Calculated properties

According to r2SCAN+rVV10, InSb-I(110) (11.5 Å thick layer) has an electron affinity (EA) of 3.9 eV. As measured, it has an electron affinity of 4.59 eV (single crystal, (110) face, photoelectric threshold minus gap). According to HSE, ordered AlP0.5As0.5(11-20) in R3m (17.8 Å thick layer) has a theoretical direct band gap of 2.128 eV.